At the transition-state theory on rev-vdW-DF2//r2SCAN+rVV10 (no better than guessing on published processes) level, the initial uptake of HfCl4 after the inhibitor (dimethylamino)trimethylsilane (100 Pa; a layer with a one-molecule gap in each cell wherever it stays) on (2×1)-reconstructed Si(100) with each dimer atom capped by a single Cl compared with amorphous SiO2 bearing 4.1 OH/nm² (at 10 Pa precursor) (remark: this method missed its lab check on sticking probabilities; first steps on ideal surfaces, not a film's selectivity; one patch of a glass that a learned potential made; the limits are for a further step that takes 1 s or no time; the slab has a lower form; this approach missed its lab check on selectivity; uptake on Cl-terminated Si is rough; uptake on SiO2 may be too high) shows a lower limit of log10 of the uptake rate on Cl-terminated Si over that on SiO2 (150 °C) of -36.0, a lower limit of log10 of the uptake rate on Cl-terminated Si over that on SiO2 (250 °C) of -31.3, a upper limit of log10 of the uptake rate on Cl-terminated Si over that on SiO2 (150 °C) of -26.2 and a upper limit of log10 of the uptake rate on Cl-terminated Si over that on SiO2 (250 °C) of -21.3.